DFT results

[r2SCAN meta-GGA] MgF2 [P42/mnm], rutile-type structure, in tension along [110], other stresses relaxed (remark: past the first instability in r2SCAN): shortest Mg-F distance (among the unstrained crystal's neighbours, at the highest stress) = 1.95 Å, longest Mg-F distance (among the unstrained crystal's neighbours, at the highest stress) = 2.37 Å